Computed values

With LAK on r²SCAN geometries, we obtain for an O atom (bonded to 1 In and 2 Ga; 3.08 Å from the defect) at an O vacancy (charge +2; the missing O was bonded to 1 In, 1 Ga and 2 Zn; nearest metals Zn at 2.2 Å, Ga at 2.3 Å, Zn at 2.4 Å, In at 2.6 Å and Zn at 3.4 Å) in amorphous oxide with a metal composition of In:Ga:Zn = 2:1:3 (remark: such values missed their lab check; a learned potential made the glass) a ¹⁷O quadrupolar coupling constant C_Q of 4.94 MHz.
With RPBE ΔSCF on r²SCAN+rVV10 geometries, we obtain for a C atom (bonded to H and 2 C, and to Ti of the surface; one of 3 alike) of intact adsorbed Pt(MeCp)Me3 on clean C54 TiSi₂(001) surface (coverage 0.64 per nm²) (remark: not checked against measurements; the thin slab distorts; the surface is metastable, as it has a lower form; partly dissociated, with a bond stretched by over 18%; at best metastable, as a reacted form is lower) a core-level C 1s binding-energy shift (relative to C bonded to H, 2 C and Pt in gaseous Pt(MeCp)Me3, a mean over 3 such atoms, after adding the adsorbate-free surface's work function) of -2.04 eV.